Computed values

Compound & Symmetry & Theory & Formation energy [eV per atom] \\
\hline
Mg2PtZn3 & R-3m & BLYP & -0.50 \\
Sr$_2$NbO$_4$ & I4/mmm & MACE-MPA-0 (machine-learned potential) & -2.90 \\
SrCa5O6 & C2/m & DFT (PBEsol) & -2.99 \\
RuPdNi$_2$Si$_2$ & P4mm & SCAN & -0.59 \\
NbTi$_2$CN$_2$ & Amm2 & DFT (PBEsol) & -1.01 \\
La$_2$Lu$_2$PSbBi$_2$ & P2/m & r2SCAN+SOC & -1.25 \\
NaCd$_2$InBr$_6$ & R3 & DFT (r2SCAN) & -1.21 \\
RbNaPH & P3m1 & MACE-MPA-0 (machine-learned potential) & -0.36 \\